Computed values

Nb2HfC2 [Immm, #71] was studied in DFT-r2SCAN, where its net magnetic moment μ equals 0.00 μB per atom.

WMo2O6 [P42/mnm] was studied in r2SCAN+U+rVV10, where its heat of formation equals -2.12 eV atom⁻¹.

Ge5Te2S8 [P-4, #81] was studied in DFT-r2SCAN, where its net magnetic moment μ equals 0.00 μB per atom.

Within DFT-r2SCAN, Ga2Pt2Mg3Sr [P3m1, #156] is found to have a B0 of 57 GPa.

Nb8Li23O32 [Cm, #8] was studied in DFT-r2SCAN, where its mass density equals 3.94 g cm⁻³, its energy relative to the most stable decomposition products equals 29 meV atom⁻¹ and its cohesive energy of the solid equals 5.42 eV atom⁻¹.

Within RPBE, AlCu6Ni7Ge2 [Pmmm, #47] is found to have a DFT (RPBE) adsorption energy for H* of -0.69 eV, a RPBE Ead(OH) of -0.14 eV and a RPBE ΔΔE_ads (H − OH) of -0.55 eV.

Sc4CsAs2Te3 [P-6m2, #187] was studied in DFT-r2SCAN, where its heat of formation equals -1.49 eV atom⁻¹.

The (01-1) surface of VNbHg2O6 [P1, #1] was studied in r2SCAN+rVV10, where its γ_surf equals 0.54 J m⁻².

Within r2SCAN+rVV10, Sc7PbB12Bi [Pmm2, #25] is found to have a heat of formation of -0.80 eV atom⁻¹.

Within DFT-r2SCAN, AcNiRu [Imma] is found to have a B0 of 116 GPa.

Within r2SCAN+rVV10, Pd33Se4 [P4/mmm, #123] is found to have a heat of formation of -0.06 eV atom⁻¹.

Within r2SCAN with independent particles and G0W0's gap, TlGa9O10H10F20 [P-1, #2] (gap: G0W0, wavelength: 589, thickness: 500) is found to have a polarization anisotropy of the absorption onset of 1.55 eV, a linear absorption coefficient at a wavelength of 589 nm of 0.00 per μm, a photovoltaic efficiency limit for an absorber thickness of 500 nm of 0.0 %, an electronic contribution to the relative permittivity at the independent-particle level of 2.33 and an Abbe number of 101.3.